First-principles data

r2SCAN on HSE06 geometries predicts that the complex formed by an oxygen-site vacancy and an oxygen-site vacancy (V_{O}–V_{O}) in sapphire (Al2O3) (charge +1, spin 1/2, about Ci symmetry, nucleus: Al with 4 O at 1.85 to 1.97 Å, 3.27 Å from the atom with the most spin, mean of 2 alike) has a ²⁷Al nuclear quadrupole coupling constant (NQCC) of 8.39 MHz and a Voronoi spin population of the atom of 0.086 electrons.

DD-PBE0 on HSE06 geometries gives an aluminum-site vacancy (V_{Al}) in w-AlN (charge -2, spin 1/2, about Cs symmetry, nucleus: Al with 4 N at 1.88 to 1.90 Å, 4.62 Å from the atom with the most spin, mean of 2 alike) (remark: the sign means little, as η is near 1) a ²⁷Al nuclear quadrupole coupling constant (NQCC) of 2.02 MHz.